Computed values

| formula | symmetry | theory | result |
|---|---|---|---|
| orthorhombic LiPdPaS3 | #63 | r²SCAN+rVV10 | electron effective mass me* along the a direction 4.1 mₑ; b-axis electron effective mass 17 mₑ |
| monoclinic C5H6N4O | #4 | r²SCAN+rVV10 | electron mass in a direction 2° away from the perpendicular to the b–c plane 4.3 mₑ; b-axis electron effective mass 8.6 mₑ; effective electron mass at 2° to the c direction 10 mₑ |
| triclinic CsH3As4O12 | #1 | r2SCAN meta-GGA | effective electron mass at 14° to the a direction 0.48 mₑ; electron effective mass along an axis tilted 13 degrees from [01−1] 0.61 mₑ; electron effective mass along an axis tilted 15 degrees from [111] 0.76 mₑ |
| tetragonal Li6CuF8 | #139 | r2SCAN meta-GGA | in-plane (ab) electron effective mass 5.0 mₑ |